First-principles data

Crystal	Case	Theory	Remark	Result
a-HfO2 surface, no adsorbates	etch step Br2(g) → Br (on 1 Hf and 1 O) + Br (on 1 Hf) (Br2 breaking its Br-Br bond), surface area of 1.19 nm² per cell	r²SCAN+rVV10	not checked against measurements; one patch of a glass that a learned potential made	product energy with respect to the separated reactants -1.20 eV; energy of reaction ΔEr for the same dissociation to the most energetically favorable product found (referenced to separated reactants, bonding not necessarily as written) -1.63 eV
PtF6* + Si* → PtF5* + SiF* step on the (111) surface of Pt	-	harmonic transition-state theory on r²SCAN+rVV10//rev-vdW-DF2	the same calculation in rev-vdW-DF2 missed its lab check on barriers; the saddle is only one stage's, and another may be higher; a lower minimum lies just before the saddle; DFT didn't follow the whole path	log10 of the site-normalized forward rate constant in s⁻¹ at unit coverages, 200 °C 12.4; log10 of the site-normalized forward rate constant in s⁻¹ at unit coverages, 300 °C 12.4; log10 of the site-normalized forward rate constant in s⁻¹ at unit coverages, 400 °C 12.4
Ru monomer on W(110) with a quarter of the first-layer atoms replaced by Co	-	transition-state theory on RPBE with PBEsol's prefactor	not checked against measurements; the added element's arrangement is assumed; the prefactor is assumed, and may be tenfold off	kex per path, adatom ↔ surface atom (T = 25 °C) 1.4e-13 s⁻¹; kex per path, adatom ↔ surface atom (T = 100 °C) 1.6e-08 s⁻¹; kex per path, adatom ↔ surface atom (T = 250 °C) 0.0098 s⁻¹; kex per path, adatom ↔ surface atom (T = 400 °C) 16 s⁻¹
acetylacetone (enol) adsorbed on bare diamond(100), with symmetric dimers (2×1)	coverage 0.99 per nm², reacted: split into C5H7O2 (on C) and H (on C), 1 O-H bond opened and 1 C-O bond formed	r²SCAN+rVV10	this method missed its lab check; other products may be lower	reaction energy for chemisorption from the gas, with reaction at the surface (negative = exothermic) -6.08 eV